First-principles data

Within GGA-PBEsol, Ge$_{3}$Pb$_{2}$Si [Cm] (at the lattice parameters of Sn$_{2}$SiGe$_{3}$) is found to have a calculated band gap of 0.00 eV.

Within HSE, Sc2InGaN4 [Pm] (on the lattice of Sc2InAlN4) is found to have a calculated band gap of 2.80 eV.

Within SG4, In5GaAs2Sb4 [P3m1] is found to have a formation energy of -0.02 eV/atom.

Cu7Si [Fm-3m] (-1% uniaxial strain along [110]) was studied in HSE, where its lowest optical phonon at the zone centre (negative if imaginary) equals 78.73 cm⁻¹.

Within PET-MAD-S 1.6 (machine-learned potential), Hg$_{2}$STe$_{2}$Zn [Cm] (remark: without LO-TO splitting) is found to have a highest zone-center phonon frequency of 289 cm-1.

Within MACE-MPA-0 (machine-learned potential), Sr2CaTe3 [P-3m1] (remark: without LO-TO splitting) is found to have a highest zone-center phonon frequency of 189 cm-1.

Within HISS+SOC, Al$_{2}$As$_{6}$Ga$_{5}$Sb [R3m] is found to have a calculated band gap of 0.74 eV.

Within SevenNet-l3i5 (machine-learned potential), GeTiZn [P$\bar{6}$m2] is found to have an elastic constant C44 of 42.69 GPa and a Poisson's ratio (Hill average) of 0.456.

Ca$_{2}$CoLa$_{4}$Ni$_{3}$ [Cm] (ε$_{biax}$ = +1% in the (001) plane) was studied in r²SCAN, where its lowest optical phonon at the zone centre (negative if imaginary) equals 43.72 cm⁻¹.

Within HSE, ZrTi3S8 [R-3m] (at 6 GPa) is found to have a volume of 18.6 Å³/atom.

Within HISS, Mn$_{2}$OsSi [F$\bar{4}$3m] (remark: not the ground state) is found to have a volume of 13.7 Å³/atom.

Within GGA-PBEsol, Cs2SeN2 [R-3m] is found to have a mean electron effective mass of 0.99 m_e.

Within AK13, CdCl$_{6}$Rb$_{2}$Sr [Fm$\bar{3}$m] is found to have a calculated smallest direct gap of 5.925 eV.

WC-type molybdenum monocarbide (ε$_{biax}$ = -2% in the (0001) plane) was studied in HSE (remark: without LO-TO splitting), where its highest zone-center phonon frequency equals 652 cm-1.

chromium tetraboride [Immm] (uniaxially strained by +1.6% along [100]) was studied in r²SCAN, where its density of states within about 0.2 eV of the Fermi level equals 0.121 states/eV per atom, its energy relative to the unstrained cell equals 2.722 meV/atom and its uniaxial stress, positive in tension equals 7.293 GPa.

CV$_{6}$Zn$_{2}$ [Immm] (at the lattice parameters of V$_{6}$Al$_{2}$C) was studied in HSE, where its density of states within about 0.2 eV of the Fermi level equals 0.280 states/eV per atom.

Within r²SCAN+rVV10, KLaRbSTe$_{3}$Y [Pm] is found to have a calculated band gap of 1.82 eV.

Within r²SCAN, BaFe$_{2}$O$_{6}$ [P$\bar{3}$1m] (remark: not the ground state) is found to have a hole mass (harmonic mean over directions) of 0.882 m_e, a highest zone-centre vibration of the computed cell of 687.1 cm⁻¹ and a largest spin moment on one atom of 2.396 μB.

Ba$_{2}$O$_{4}$PbSr [Cmmm] was studied in optB88-vdW, where its bulk modulus equals 85 GPa.

Within HSE, Mo5Ru [P4/mmm] (remark: doubtful: it includes the strain energy of another functional's geometry) is found to have a formation energy of 0.13 eV/atom.

InAlPSb [P2221] was studied in GGA-PBEsol (remark: doubtful: the gap is so narrow that the bands may be inverted), where its hole mass (harmonic mean over directions) equals 0.111 m_e.

SrInF5 [P-1] was studied in PET-MAD-S 1.6 (machine-learned potential) (remark: without LO-TO splitting), where its highest zone-center phonon frequency equals 495 cm-1.

AgAl$_{2}$Zr$_{2}$ [P4/mbm] was studied in N12, where its calculated band gap equals 0.00 eV.

B$_{2}$Ga$_{5}$InSb$_{8}$ [R3m] was studied in MACE-MPA-0 (machine-learned potential), where its formation energy equals 0.11 eV/atom.